Ni₇Cu₄Zn (P1̄) | r2SCAN meta-GGA (remark: metallic, and in good metals electrons carry most of the heat) | bulk over shear modulus 2.50 | longitudinal sound speed 5.61 km/s | transverse sound speed 2.86 km/s | mean sound speed 3.21 km/s | Debye temperature 430 K | minimum lattice thermal conductivity 1.3 W/(m K)
LaScW₂C₃ (Cm) | r2SCAN meta-GGA (remark: metallic, and in good metals electrons carry most of the heat) | bulk over shear modulus 1.77 | longitudinal sound speed 5.46 km/s | transverse sound speed 3.10 km/s | mean sound speed 3.45 km/s | Debye temperature 416 K | minimum lattice thermal conductivity 1.1 W/(m K)
Nb₂RhPt (P4/mmm) | r2SCAN meta-GGA (remark: metallic, and in good metals electrons carry most of the heat) | bulk over shear modulus 2.38 | longitudinal sound speed 5.48 km/s | transverse sound speed 2.85 km/s | mean sound speed 3.18 km/s | Debye temperature 377 K | minimum lattice thermal conductivity 0.98 W/(m K)
Sr₂RhIr₃Ge₄ (P4̄m2) | r2SCAN meta-GGA (remark: metallic, and in good metals electrons carry most of the heat) | bulk over shear modulus 2.91 | longitudinal sound speed 4.36 km/s | transverse sound speed 2.12 km/s | mean sound speed 2.38 km/s | Debye temperature 266 K | minimum lattice thermal conductivity 0.68 W/(m K)
La₄ScGa₅ (P4/mmm) | r2SCAN meta-GGA (remark: metallic, and in good metals electrons carry most of the heat) | bulk over shear modulus 1.95 | longitudinal sound speed 4.02 km/s | transverse sound speed 2.22 km/s | mean sound speed 2.47 km/s | Debye temperature 252 K | minimum lattice thermal conductivity 0.55 W/(m K)
europium thioaluminate (Cccm) | r2SCAN meta-GGA | bulk over shear modulus 1.55 | longitudinal sound speed 4.73 km/s | transverse sound speed 2.79 km/s | mean sound speed 3.09 km/s | Debye temperature 323 K | minimum lattice thermal conductivity 0.71 W/(m K)
Y2FeIrSi2 (P-4m2) | r2SCAN meta-GGA (remark: metallic, and in good metals electrons carry most of the heat) | bulk over shear modulus 1.59 | longitudinal sound speed 5.20 km/s | transverse sound speed 3.04 km/s | mean sound speed 3.38 km/s | Debye temperature 381 K | minimum lattice thermal conductivity 0.90 W/(m K)
MnCoIrSn (F4̄3m) | r2SCAN meta-GGA (remark: metallic, and in good metals electrons carry most of the heat) | bulk over shear modulus 2.54 | longitudinal sound speed 4.83 km/s | transverse sound speed 2.46 km/s | mean sound speed 2.75 km/s | Debye temperature 335 K | minimum lattice thermal conductivity 0.91 W/(m K)
C₁₆H₁₆N₂O₄Zn (P2/c) | r2SCAN+rVV10 | bulk over shear modulus 3.97 | longitudinal sound speed 3.28 km/s | transverse sound speed 1.43 km/s | mean sound speed 1.61 km/s | Debye temperature 221 K | minimum lattice thermal conductivity 0.73 W/(m K)
Sr₂TiPd₃As₄ (P4̄m2) | r2SCAN meta-GGA (remark: metallic, and in good metals electrons carry most of the heat) | bulk over shear modulus 2.94 | longitudinal sound speed 4.35 km/s | transverse sound speed 2.11 km/s | mean sound speed 2.37 km/s | Debye temperature 259 K | minimum lattice thermal conductivity 0.64 W/(m K)
SrLaAgTe₃ (P2₁/m) | r2SCAN+rVV10 | bulk over shear modulus 2.05 | longitudinal sound speed 3.22 km/s | transverse sound speed 1.75 km/s | mean sound speed 1.95 km/s | Debye temperature 180 K | minimum lattice thermal conductivity 0.36 W/(m K)
NiPt (Pmmn) | r2SCAN meta-GGA (remark: metallic, and in good metals electrons carry most of the heat) | bulk over shear modulus 3.04 | longitudinal sound speed 4.56 km/s | transverse sound speed 2.18 km/s | mean sound speed 2.45 km/s | Debye temperature 309 K | minimum lattice thermal conductivity 0.89 W/(m K)